Simulation summary

When the etch step SF4(g) → F (on 3 Mo) + SF3 (near the surface, with no covalent bond to it) (SF4 breaking its S-F bond) on 1L MoS2 with a top-layer S vacancy concentration of 1/16 (cell area 1.40 nm²) is calculated with r2SCAN+rVV10 (remark: charges from the smooth valence density), the combined Bader charge at the saddle point of the atoms originally in the gas phase is -0.14 e.

We ran r2SCAN+rVV10 on the etch step (*O)2SiF2 + HCl(g) → (*O)SiClF2 + *OH (HCl breaking the Si-O back bond; once the site has reacted with 2 HF) on bare α-quartz SiO2(0001), closed by siloxane bridges (1.44 nm² cell) (remark: charges from the smooth valence density) and found that its combined Bader charge at the saddle point of the atoms originally in the gas phase is -0.03 e and its net charge of the gas-derived atoms from Bader analysis of the adsorbed product state is -0.05 e.